formula & case & theory & remark & Ag 3d5/2 core-level binding energy relative to E$_F$ (calibrated against one experimental peak) [eV] & ΔE$_B$(Ag 3d5/2) relative to the substrate line [eV] \\
\hline
pristine Ag(111) & surface Ag atom (bonded to 9 Ag, and to Mo of the adsorbate; 0.2 Å below the adsorbate-free surface's top heavy atom) beside the adsorbed product of the step MoCl5 → MoCl4* + Cl*, adsorbed at an areal density of 0.87/nm² & PBEsol ΔSCF on r2SCAN+rVV10 geometries & its lab check passed, but had no case like this; may be in another magnetic state; the product may have lower forms & 367.57 & -0.74 \\